crystal; symmetry; method; result
Ba4La2Ti3Nb2O18; R-3m; DFT (r2SCAN); "average Bader volume of Ba 20.9 Å3; average Bader volume of La 18.2 Å3; average Bader volume of Ti 6.8 Å3; average Bader volume of Nb 8.9 Å3; average Bader volume of O 12.6 Å3"
Fr2SrTa2O7; I4/mmm; DFT (r2SCAN); "average Bader volume of Fr 36.5 Å3; average Bader volume of Sr 15.8 Å3; average Bader volume of Ta 9.1 Å3; average Bader volume of O 14.0 Å3"
NiPtPoO6; P4_2nm; r2SCAN+U; "average Bader volume of Ni 8.4 Å3; average Bader volume of Pt 12.2 Å3; average Bader volume of Po 12.8 Å3; average Bader volume of O 11.8 Å3"
V3AsO9; Cc; DFT (r2SCAN); "average Bader volume of V 7.9 Å3; average Bader volume of As 16.2 Å3; average Bader volume of O 18.3 Å3"
Fe2CoP; I-4; DFT (r2SCAN); "average Bader volume of Fe 10.3 Å3; average Bader volume of Co 10.7 Å3; average Bader volume of P 13.5 Å3"
Y2CS; P63/mmc; DFT (r2SCAN); "average Bader volume of Y 14.3 Å3; average Bader volume of C 21.1 Å3; average Bader volume of S 27.1 Å3"
La2CuRhO6; P-1; r2SCAN+U; "average Bader volume of La 17.6 Å3; average Bader volume of Cu 8.4 Å3; average Bader volume of Rh 10.6 Å3; average Bader volume of O 11.5 Å3"
C12H36Br2P4Tc; I-42m; r2SCAN+rVV10; "average Bader volume of Tc 16.1 Å3; average Bader volume of C 12.1 Å3; average Bader volume of P 10.7 Å3; average Bader volume of H 6.5 Å3; average Bader volume of Br 37.2 Å3"
C6H20N3O8P; P2_1; r2SCAN+rVV10; "average Bader volume of C 8.5 Å3; average Bader volume of H 3.3 Å3; average Bader volume of P 2.8 Å3; average Bader volume of O 17.8 Å3; average Bader volume of N 14.4 Å3"
RhV2S4; C2/m; DFT (r2SCAN); "average Bader volume of Rh 14.0 Å3; average Bader volume of V 9.4 Å3; average Bader volume of S 19.8 Å3"
SrRu2Ge2; I4/mmm; DFT (r2SCAN); "average Bader volume of Sr 18.0 Å3; average Bader volume of Ru 20.1 Å3; average Bader volume of Ge 19.0 Å3"
Sr2CuWO6; I4/mmm; r2SCAN+U; "average Bader volume of Sr 16.2 Å3; average Bader volume of Cu 8.4 Å3; average Bader volume of W 8.2 Å3; average Bader volume of O 12.7 Å3"
HfTi2InC; P4/mmm; DFT (r2SCAN); "average Bader volume of Hf 15.1 Å3; average Bader volume of Ti 11.7 Å3; average Bader volume of In 28.3 Å3; average Bader volume of C 14.5 Å3"
Ni2CoGe; I4/mmm; DFT (r2SCAN); "average Bader volume of Ni 10.7 Å3; average Bader volume of Co 10.7 Å3; average Bader volume of Ge 12.8 Å3"
Co3Al; Fm-3m; DFT (r2SCAN); "average Bader volume of Co 13.3 Å3; average Bader volume of Al 5.3 Å3"
Ca2Pt3Sn; R-3m; DFT (r2SCAN); "average Bader volume of Ca 13.3 Å3; average Bader volume of Pt 24.4 Å3; average Bader volume of Sn 19.8 Å3"